{"compound": "CaAl2ZrO6", "space_group": "Imm2", "method": "PBEsol", "crystallographic density Dx [g/cm³]": 4.711, "average nearest-neighbor distance [angstrom]": 1.936, "unit cell dimension a [angstrom]": 5.202, "unit-cell edge length b [angstrom]": 7.399, "c [angstrom]": 5.151, "average distance from the Ca site to its 12 nearest neighbors [angstrom]": 2.632}
{"compound": "schiavinatoite (BNbO4)", "method": "PBEsol", "crystallographic density Dx [g/cm³]": 5.257, "average nearest-neighbor distance [angstrom]": 1.565, "unit cell dimension a [angstrom]": 6.220, "c [angstrom]": 5.477, "average distance from the Nb site to its 8 nearest neighbors [angstrom]": 2.068, "measured": "density = 5.27 g/cm³ (zircon type, X-ray density), a = 6.214, c = 5.476 Å (zircon type)"}
{"compound": "Al6P5As", "space_group": "No. 156", "method": "PBE", "crystallographic density Dx [g/cm³]": 2.547, "average nearest-neighbor distance [angstrom]": 2.394, "unit cell dimension a [angstrom]": 3.912, "c [angstrom]": 19.27, "average distance from the Al site to its 4 nearest neighbors [angstrom]": 2.400}
{"compound": "spinel manganese(II) chromite", "method": "PBEsol", "remark": "not the ground state", "crystallographic density Dx [g/cm³]": 4.997, "average nearest-neighbor distance [angstrom]": 1.997, "unit cell dimension a [angstrom]": 8.399, "average distance from the Mn site to its 4 nearest neighbors [angstrom]": 2.011, "measured": "density = 4.97 g/cm³ (cubic, 293 K), a = 8.437 Å (cubic spinel, 298 K)"}